| compound | symmetry | theory | remark | ΔHf [eV atom⁻¹] |
|---|---|---|---|---|
| Au4BiIn2Sb | Fmmm | DFT-PBEsol | - | -0.08 |
| RuTi2Zr | P4mm | DFT-PBEsol | - | -0.30 |
| Au2Ir2Ni | R-3m | PET-OMat-S (machine-learned potential) | - | 0.20 |
| AuIrSc4 | P4/mmm | WC | doubtful: it includes the strain energy of another functional's geometry | -0.57 |